Simulation summary

| Crystal | Space group | Theory | Remark | Estimated Vickers hardness (empirical correlation) [GPa] | Polycrystalline longitudinal elastic wave velocity v_l [km s⁻¹] | Shear sound speed (polycrystalline) [km s⁻¹] | θ_D from the mean sound velocity [K] |
|---|---|---|---|---|---|---|---|
| InGaAl2Sb4 | I-42m | PBE | - | 4.025 | 4.120 | 2.356 | 247.1 |
| ordered InSb0.75As0.25 | P-43m | PBE | doubtful | 2.039 | 3.254 | 1.586 | 162.5 |
| ordered Sn0.25Si0.75C | P-43m | PBEsol | - | 22.30 | 9.344 | 5.726 | 832.1 |